MoTe2, 2D sheet
functional: DFT (PBEsol)
electron affinity χ: 3.7 eV